the gas-phase dissociative electron attachment e⁻ + Nb(NtBu)(OH)2 → Nb(OH)2 + NtBu⁻ by PBE0-D3(BJ)//ωB97X-D3(BJ) (remark: not checked against measurements) -> 0 K thermochemical limit for the reaction 4.79 eV
gas-phase dissociative ionization e⁻ + SbEt → Sb + C2H5⁺ + 2 e⁻ by CCSD(T)//ωB97X-D3(BJ) (remark: not checked against measurements) -> 0 K thermochemical limit for the reaction 9.92 eV
gas-phase dissociative electron attachment e⁻ + SnH(vinyl) → Sn(vinyl)⁻ + H by B2GP-PLYP-D3(BJ)//ωB97X-D3(BJ) (remark: not checked against measurements) -> 0 K thermochemical limit for the reaction 1.54 eV
the gas-phase ion-pair formation e⁻ + As(NH2) → As⁺ + NH2⁻ + e⁻ by r²SCAN-D4//ωB97X-D3(BJ) (remark: not checked against measurements; a ground state's spin is unsure; an atom's spin-orbit lowering may be too small) -> 0 K thermochemical limit for the reaction 12.04 eV
gas-phase dissociative ionization e⁻ + Ir(EtCp)(CO) → Ir(CO)⁺ + EtCp + 2 e⁻ by r²SCAN-D4//ωB97X-D3(BJ) (remark: not checked against measurements; a ground state's spin is unsure) -> 0 K thermochemical limit for the reaction 11.97 eV
reaction IrH(CO)3(g) + e⁻ → Ir(CO)3⁺(g) + H⁻(g) + e⁻ by B2GP-PLYP-D3(BJ)//ωB97X-D3(BJ) (remark: not checked against measurements) -> 0 K thermochemical limit for the reaction 10.54 eV
the gas-phase dissociative ionization e⁻ + GeH2Br2 → GeHBr2⁺ + H + 2 e⁻ by B2GP-PLYP-D3(BJ)//ωB97X-D3(BJ) (remark: not checked against measurements) -> 0 K thermochemical limit for the reaction 11.15 eV
dissociative ionization of gaseous CuCl(PH3) into Cu(PH3) + Cl⁺ + 2 e⁻ by electron impact by ωB97M-V//ωB97X-D3(BJ) (remark: not checked against measurements) -> 0 K thermochemical limit for the reaction 18.00 eV
electron-impact dissociative attachment of OsI3 gas forming OsI2 and I⁻ by r²SCAN-D4//ωB97X-D3(BJ) (remark: not checked against measurements) -> 0 K thermochemical limit for the reaction -0.53 eV
gas-phase dissociative electron attachment e⁻ + HfF(NMe2)2 → Hf(NMe2)2 + F⁻ by r²SCAN-D4//ωB97X-D3(BJ) (remark: not checked against measurements) -> 0 K thermochemical limit for the reaction 3.84 eV
gas-phase dissociative ionization e⁻ + Mo(iPr)Cl5 → MoCl5⁺ + iPr + 2 e⁻ by r²SCAN-D4//ωB97X-D3(BJ) (remark: not checked against measurements) -> 0 K thermochemical limit for the reaction 9.33 eV
the gas-phase dissociative electron attachment e⁻ + BMe(OEt) → B(OEt)⁻ (as loosely held pieces) + CH3 by r²SCAN-D4//ωB97X-D3(BJ) (remark: not checked against measurements) -> 0 K thermochemical limit for the reaction 1.50 eV
gas-phase dissociative ionization e⁻ + SeH(SiMe3) → Se(SiMe3) + H⁺ + 2 e⁻ by ωB97M-V//ωB97X-D3(BJ) (remark: not checked against measurements) -> 0 K thermochemical limit for the reaction 16.69 eV
dissociative electron attachment to gas-phase FeF2(CO)4 producing FeF2(CO)3⁻ and CO by ωB97M-V//ωB97X-D3(BJ) (remark: not checked against measurements; a ground state's spin is unsure) -> 0 K thermochemical limit for the reaction -1.71 eV
electron-impact cracking of BHFCl gas to BFCl⁺ + H + 2e⁻ by ωB97M-V//ωB97X-D3(BJ) (remark: not checked against measurements) -> 0 K thermochemical limit for the reaction 12.30 eV
gas-phase dissociative ionization e⁻ + W(OMe) → W⁺ + OCH3 + 2 e⁻ by ωB97M-V//ωB97X-D3(BJ) (remark: not checked against measurements; a ground state's spin is unsure) -> 0 K thermochemical limit for the reaction 11.69 eV
gas-phase dissociative electron attachment e⁻ + Si(NMe2)2 → Si(NMe2) + NMe2⁻ by PBE0-D3(BJ)//ωB97X-D3(BJ) (remark: not checked against measurements) -> 0 K thermochemical limit for the reaction 2.98 eV
neutral F loss channel in DEA to gaseous BF(OH2) leaving B(OH2)⁻ as a loosely bound complex by CCSD(T)//ωB97X-D3(BJ) (remark: not checked against measurements; the neutral has a lower form) -> 0 K thermochemical limit for the reaction 1.95 eV
gas-phase dissociative ionization e⁻ + α-terpinene → C10H15 (SMILES C[C](C)C1=CC=C(C)CC1) + H⁺ + 2 e⁻, parent molecule: 1-isopropyl-4-methyl-1,3-cyclohexadiene by B2GP-PLYP-D3(BJ)//ωB97X-D3(BJ) (remark: this method's mean absolute error is over its lab check's limit; spin-contaminated) -> 0 K thermochemical limit for the reaction 16.87 eV
gas-phase dissociative ionization e⁻ + GaH2(OMe) → GaH2 + OCH3⁺ (rearranged) + 2 e⁻ by B2GP-PLYP-D3(BJ)//ωB97X-D3(BJ) (remark: not checked against measurements) -> 0 K thermochemical limit for the reaction 11.25 eV
gas-phase dissociative electron attachment e⁻ + BMe2F → BMeF + CH3⁻ by ωB97M-V//ωB97X-D3(BJ) (remark: not checked against measurements) -> 0 K thermochemical limit for the reaction 4.54 eV
gas-phase dissociative ionization e⁻ + CoCl2(SMe2) → CoCl2⁺ + Me2S + 2 e⁻ by ωB97M-V//ωB97X-D3(BJ) (remark: not checked against measurements) -> 0 K thermochemical limit for the reaction 11.79 eV
the gas-phase dissociative ionization e⁻ + HNEtMe → NHEt⁺ (rearranged) + CH3 + 2 e⁻, parent molecule: ethylmethylamine by PBE0-D3(BJ)//ωB97X-D3(BJ) -> 0 K thermochemical limit for the reaction 8.71 eV
gas-phase ion-pair formation e⁻ + AlH(OSiMe3) → Al(OSiMe3)⁺ + H⁻ + e⁻ by B2GP-PLYP-D3(BJ)//ωB97X-D3(BJ) (remark: not checked against measurements) -> 0 K thermochemical limit for the reaction 9.35 eV
gas-phase dissociative ionization e⁻ + Mo(O)MeCl → MoMeCl + O⁺ + 2 e⁻ by B2GP-PLYP-D3(BJ)//ωB97X-D3(BJ) (remark: not checked against measurements) -> 0 K thermochemical limit for the reaction 20.53 eV
gas-phase dissociative electron attachment e⁻ + Et2S2 → CH3CH2SSCH2⁻ + CH3, parent molecule: diethyl disulfide by B2GP-PLYP-D3(BJ)//ωB97X-D3(BJ) (remark: not checked against measurements) -> 0 K thermochemical limit for the reaction 1.89 eV
gas-phase dissociative ionization e⁻ + GeMe(NMe2) → GeMe⁺ + NMe2 + 2 e⁻ by ωB97M-V//ωB97X-D3(BJ) (remark: not checked against measurements) -> 0 K thermochemical limit for the reaction 10.14 eV
dissociative ionization of gaseous TeBr(NH2) into Te(NH2) + Br⁺ + 2 e⁻ by electron impact by r²SCAN-D4//ωB97X-D3(BJ) (remark: not checked against measurements) -> 0 K thermochemical limit for the reaction 14.15 eV
gas-phase dissociative electron attachment e⁻ + ZrCpH2 → ZrH2⁻ + Cp by PBE0-D3(BJ)//ωB97X-D3(BJ) (remark: not checked against measurements) -> 0 K thermochemical limit for the reaction 3.98 eV
electron-impact dissociative attachment of C5F12 gas forming CF3CF2CFCF2CF3 and F⁻, parent molecule: perfluoropentane by PBE0-D3(BJ)//ωB97X-D3(BJ) (remark: not checked against measurements) -> 0 K thermochemical limit for the reaction 1.39 eV
gas-phase dissociative ionization e⁻ + MoCl2(PMe3)2 → MoCl(PMe3)2 + Cl⁺ + 2 e⁻ by B2GP-PLYP-D3(BJ)//ωB97X-D3(BJ) (remark: not checked against measurements; a ground state's spin is unsure) -> 0 K thermochemical limit for the reaction 17.41 eV
dissociative electron attachment to gas-phase LaFCl2 yielding LaFCl⁻ + Cl by B2GP-PLYP-D3(BJ)//ωB97X-D3(BJ) (remark: not checked against measurements) -> 0 K thermochemical limit for the reaction 4.16 eV